First-principles data

monoclinic ScBAs2 (Cm), point defect O_i[0], 36-atom simulation cell by PBEsol → density of states N(E) averaged over approximately EF ± 0.4 eV 0.254 states/eV per atom
orthorhombic MoReSn2S8 (Pmm2), point defect Zr_Sn (site 2 of 2), on 1 of 4 sublattice sites by LDA → density of states N(E) averaged over approximately EF ± 0.4 eV 0.319 states/eV per atom
trigonal TiSn2S3Se3 (P3m1), point defect Bi_Sn (next to 3 S and 3 Se), x_Bi = 12.5% by rev-vdW-DF2 → density of states N(E) averaged over approximately EF ± 0.4 eV 0.228 states/eV per atom
cubic GeAs3 (Im-3m) by PBEsol (remark: doubtful) → density of states N(E) averaged over approximately EF ± 0.4 eV 0.377 states/eV per atom
rhombohedral HfTiBN (R3m) by LDA → density of states N(E) averaged over approximately EF ± 0.4 eV 0.259 states/eV per atom
trigonal SnSi2Ge3 (P3m1) by PBE → density of states N(E) averaged over approximately EF ± 0.4 eV 0.081 states/eV per atom
tetragonal Hf8Al3Ge (P422), point defect In_Al (site 2 of 3), on 1 of 6 sublattice sites by PBEsol → density of states N(E) averaged over approximately EF ± 0.4 eV 0.822 states/eV per atom
In2SbBi (P4mm), Sn substituting for Sb, 12.5% Sn by PBE → density of states N(E) averaged over approximately EF ± 0.4 eV 0.348 states/eV per atom
ZrTa6C7 (C2/m), N substituting for C (site 4 of 4), 1 in 21 by r2SCAN → density of states N(E) averaged over approximately EF ± 0.4 eV 0.290 states/eV per atom
YCI, point defect N_C in a sheet, x_N = 25% by LDA → density of states N(E) averaged over approximately EF ± 0.4 eV 0.180 states/eV per atom
monoclinic HfWO4 (Pc) by r2SCAN → density of states N(E) averaged over approximately EF ± 0.4 eV 0.342 states/eV per atom
tetragonal Ti3MoRuCo (P4mm), point defect Ta_Ti (next to 4 Mo and 4 Ru), 16.7% Ta-doped, under +0.5% (001) epitaxial strain by PBE → density of states N(E) averaged over approximately EF ± 0.4 eV 0.747 states/eV per atom, electron spin polarization in an energy window around EF 0.86 %, total spin moment ms of the cell 0.480 μ_B, max. atomic spin moment ms 0.449 μ_B